We ran LAK on r²SCAN geometries on a Ga atom (bonded to 4 O; 2.80 Å from the defect) at an O vacancy (charge +2; the missing O was bonded to 3 In; nearest metals In at 2.3 Å, In at 2.6 Å, In at 2.7 Å, Ga at 2.8 Å and Ga at 3.1 Å) in InGaZnO4 quenched into the amorphous state at 3 K ps⁻¹ (remark: such values missed their lab check; a learned potential made the glass) and found that its C_Q (e²qQ/h) of ⁷¹Ga is 24.4 MHz.